Computed values

With r2SCAN, we obtain for Au4La2LiMgZn4 (#12) a theoretical band gap of 0.00 eV. With PET-MAD-S 1.6 (machine-learned potential), we obtain for Cu(Ir) in AuIrTi4 (#123) (substituted fraction x = 1/4) a substitution energy of 1.84 eV. Calculations on Ta(Ge) in GeNi2O4 (#227) (substituted fraction x = 1/4) with PBEsol+DMFT yield a largest lasting moment of a d shell in the paramagnet of 1.874 μB and a largest instantaneous moment of a d shell of 1.909 μB. Calculations on CoFe2Ni4Pt7 (#99) with EAM (force field) yield an elastic constant C44 of 88.87 GPa and a Poisson's ratio (Hill average) of 0.377. Calculations on Ag2CuSnTe4 (I-42m) with MACE-MPA-0 (machine-learned potential) yield an elastic constant C44 of 15.87 GPa, a Poisson's ratio (Hill average) of 0.376, a longitudinal speed of sound in a polycrystal of 2.969 km/s, a transverse speed of sound in a polycrystal of 1.324 km/s and an elastic Debye temperature of 140.2 K. Calculations on the HgSb2(110) surface (#141) (4.1 Å thick layer) with HSE06 yield an ionization energy of 4.49 eV. With SG4, we obtain for neutral Cu(i) in Cu2MgSr (#194) (32-atom host supercell, chemical potentials taken from the elemental phases) (remark: doubtful: it includes the strain energy of another functional's geometry) a formation energy of 0.82 eV. Calculations on neutral Co(Ni) in Al3Co2Ni (#156) (54-atom simulation cell) with r2SCAN yield a density of states within about 0.4 eV of the Fermi level of 0.592 states/eV per atom and a spin polarisation near the Fermi level of -42.95 %. With PBEsol, we obtain for BiCa2MnO6 (#12) (remark: not the ground state) a density of states within about 0.2 eV of the Fermi level of 0.315 states/eV per atom, a spin polarisation near the Fermi level of 30.17 %, a shear modulus (Hill average) of 31.91 GPa, a Young's modulus (Hill average) of 89.09 GPa, a largest spin moment on one atom of 2.421 μB and a Poisson's ratio (Hill average) of 0.396. Calculations on Al2Rh3W (#123) with PET-OMat-S (machine-learned potential) yield a formation energy of -0.75 eV/atom. With HSE06, we obtain for neutral Ge(Sn) in CGe3Si3Sn (#25) (32-atom simulation cell) a density of states within about 0.4 eV of the Fermi level of 0.085 states/eV per atom. With r2SCAN, we obtain for the Rh3V2(110) surface (#71) (4.3 Å thick layer) a work function of 4.73 eV. Calculations on the Be2LiNaP2(11-20) surface (#164) (3.6 Å thick layer) with PBEsol yield an electron affinity of 2.32 eV. Calculations on As(S) (site 2 of 2) in Ag2In2S3Te (#5) (substituted fraction x = 1/12) with r2SCAN+rVV10 yield a net spin moment of the cell of 1 μB and a largest spin moment on one atom of 0.321 μB. Calculations on Fe substituting for Ni in LaRh2NiB (P2/m) (1 in 6) with SOGGA yield a density of states within about 0.4 eV of the Fermi level of 0.287 states/eV per atom, a spin polarisation near the Fermi level of -38.42 %, a net spin moment of the cell of 1.171 μB and a largest spin moment on one atom of 1.458 μB. Calculations on the C2O6RbSm(001) surface (#15) (10.0 Å thick layer) with PET-OMat-S (machine-learned potential) yield a surface energy of 0.29 J/m2. Calculations on the Hf2MnRh(110) surface (#225) (11.2 Å thick layer) with PBEsol yield a surface energy of 2.32 J/m2. In the lab, CoSi (B20, P213) shows a density of 6.5 g/cm³. With r2SCAN, we obtain for CoSi (#166) a lattice constant a of 3.906 Å, a lattice constant c of 4.782 Å, a density of 6.860 g/cm³, a mean distance to the nearest neighbour of 2.391 Å and a mean distance from Si to its 8 nearest neighbours of 2.392 Å. With PET-OMat-S+D3(BJ) (machine-learned potential), we obtain for MoSSe (#58) a formation energy of -0.85 eV/atom. With LDA, we obtain for the BaPRu(100) surface (#129) (4.0 Å thick layer) (remark: doubtful) a density of states within about 0.2 eV of the Fermi level of 1.136 states/eV per atom. Calculations on Cd(Ga) (site 1 of 3) in Au4Ga3Sn3 (#156) (16.7% Cd doping) with SCAN+rVV10 yield a density of states within about 0.4 eV of the Fermi level of 0.327 states/eV per atom. With r2SCAN+D3(BJ)+SOC, we obtain for the GaRhZr4(100) surface (#97) (13.3 Å thick layer) (remark: doubtful: it includes the strain energy of another functional's geometry) a surface energy of 2.26 J/m2. Calculations on neutral Ni(Pd) in AlNiPdRh (#216) (32-atom host supercell, chemical potentials taken from the elemental phases) with LDA (remark: doubtful) yield a formation energy of 0.47 eV. With r2SCAN, we obtain for Y(Sr) in P6Pt4Sr (#15) (substituted fraction x = 1/4) a lattice constant a of 8.270 Å, a lattice constant b of 8.024 Å, a lattice constant c of 11.49 Å, a mean distance from the doped site to its 6 nearest neighbours of 2.871 Å and a change in volume per atom of -0.338 %. With LDA+U, we obtain for the Cl3Pu(0001) surface (#176) (4.2 Å thick layer) (remark: doubtful) a work function of 6.11 eV. Calculations on neutral B(i) in As3Pd4Sr2 (#5) (36-atom simulation cell) with r2SCAN (remark: doubtful) yield a density of states within about 0.4 eV of the Fermi level of 0.364 states/eV per atom. Calculations on the (110) surface of Hf3Zn2 (P4/mmm) (9.1 Å film) with r2SCAN yield a density of states within about 0.2 eV of the Fermi level of 0.885 states/eV per atom. With r2SCAN, we obtain for Cd3Hg9Mg3P2Te13 (#8) (near pair) a lattice constant a of 7.907 Å, a lattice constant b of 13.72 Å, a lattice constant c of 18.64 Å and a shortest distance between the two P atoms of 4.263 Å. With BEEF-vdW, we obtain for the (11-20) surface of Ta2CN (P-6m2) (4.5 Å film) (remark: doubtful: it includes the strain energy of another functional's geometry) a surface energy of 3.01 J/m2. With LDA, we obtain for Nb2Ru5Ta (#55) (remark: doubtful: it includes the strain energy of another functional's geometry) a formation energy of -0.25 eV/atom. With HSE06, we obtain for neutral V(Ag) in Ag2Au10Ca (#2) (26-atom host supercell, chemical potentials taken from the elemental phases) (remark: doubtful: it includes the strain energy of another functional's geometry) a formation energy of 0.75 eV. With HSE06, we obtain for neutral V(Ti) in K2N4TiW (#82) (40-atom simulation cell) a theoretical widest gap near the Fermi level of 1.633 eV, a theoretical gap between filled and empty levels of 1.042 eV, a net spin moment of the cell of 4 μB and a largest spin moment on one atom of 0.483 μB.